Computed values

When FrScS₂ (C2/c, #15) is calculated with DFT-r2SCAN, the magnetic moment is 0.00 μB per atom.